DFT results

According to DFT (r2SCAN), nitrogen interstitial migration in TaSi₂ (P6₂22) (at the highest saddle for diffusion in three dimensions, N next to 3 Si and 1 Ta) has a shortest N-Si interatomic distance of 1.74 Å, a shortest N-Ta interatomic distance of 2.01 Å, a N offset from the nearest ideal Si position of 1.32 Å and a N hop length of 1.85 Å.